Compound & Symmetry & Theory & Shear elastic modulus [GPa] & E [GPa] \\
\hline
tetragonal Cu6Fe7Si3 & P4/mmm, #123 & DFT (r2SCAN) & 62 & 166 \\
monoclinic Ni16Ge14BAs & Pm, #6 & DFT (r2SCAN) & 66 & 172 \\
orthorhombic Rh2NbHf2B3 & Cmcm, #63 & DFT-PBEsol & 107 & 279 \\
monoclinic Ni4Ge3Si & P2_1/m, #11 & r²SCAN+rVV10 & 77 & 200 \\
tetragonal Zn7Cu4PdRh4Ge2 & P4/mmm, #123 & DFT (r2SCAN) & 54 & 146 \\
cubic nickel(II) dichromate & Pa-3, #205 & r²SCAN+U & 25 & 62 \\
orthorhombic RuY2Si & Amm2, #38 & DFT (r2SCAN) & 33 & 89 \\
Ca2Ge & P-62m & DFT (r2SCAN) & 27 & 66 \\
tetragonal Mg4Sc4La6CaBaGe8H6 & P4mm, #99 & DFT (r2SCAN) & 43 & 104 \\
tetragonal Nb6Ba4O13 & I4/mmm, #139 & DFT (r2SCAN) & 85 & 216 \\
trigonal Zr2YO5Cl & P-3m1, #164 & r²SCAN+rVV10 & 40 & 103 \\
stannite SnHgCu2Te4 & - & DFT (r2SCAN) & 21 & 54 \\
rhombohedral Bi4Ti3Cs & R-3m, #166 & r²SCAN+rVV10 & 14 & 39 \\
monoclinic In2Se5 & P2_1/m, #11 & r²SCAN+rVV10 & 11 & 27 \\
triclinic Pd8Ba8O23 & P-1, #2 & DFT (r2SCAN) & 36 & 92 \\
AlAs2O6 & P63 & DFT (r2SCAN) & 50 & 116 \\
monoclinic Pb4Al2AgZr8N4 & Pm, #6 & DFT (r2SCAN) & 38 & 102 \\
Ni9Si2As & P4/mmm & DFT (r2SCAN) & 105 & 274 \\
triclinic Ga3In2Hg4RbSe6S6 & P1, #1 & DFT (r2SCAN) & 15 & 38 \\
orthorhombic RhZrAs & Pnma, #62 & DFT (r2SCAN) & 88 & 229 \\
Zr2NbC3 & Immm & DFT (r2SCAN) & 192 & 461 \\
Sc4TeS4 & I4/m & DFT (r2SCAN) & 50 & 123 \\
tetragonal Nb2TiO3 & P4/mmm, #123 & DFT (r2SCAN) & 149 & 372 \\
orthorhombic AlCo5Zr4Y8 & Immm, #71 & DFT (r2SCAN) & 33 & 86 \\